DFT results

formula	space group	functional	remark	lead of parallel spins by the RPA [meV per magnetic atom]
cobaltous chromate	Cmcm, No. 63	the RPA on the spins' coupling (on r2SCAN+U's orbitals)	-	-5
NaGe<sub>2</sub>VO<sub>6</sub>	C2/c, No. 15	the RPA on the spins' coupling (on r2SCAN+U's orbitals)	too small to rank the orders	-5
ZrVO4	P2/c	the RPA on the spins' coupling (on r2SCAN+U's orbitals)	too small to rank the orders	-2
KCrF<sub>6</sub>	R-3, No. 148	the RPA on the spins' coupling (on r2SCAN+U's orbitals)	too small to rank the orders	-1
NaMnSi2O6	C2/c	the RPA on the spins' coupling (on r2SCAN+U's orbitals)	too small to rank the orders	-2
Ca<sub>6</sub>Co<sub>3</sub>FeO<sub>12</sub>	C2, No. 5	the RPA on the spins' coupling (on r2SCAN+U's orbitals)	too small to rank the orders	1
spinel cobalt manganite	-	the RPA on the spins' coupling (on r2SCAN+U's orbitals)	-	-60
NaYMnWO<sub>6</sub>	P2<sub>1</sub>, No. 4	the RPA on the spins' coupling (on r2SCAN+U's orbitals)	-	-7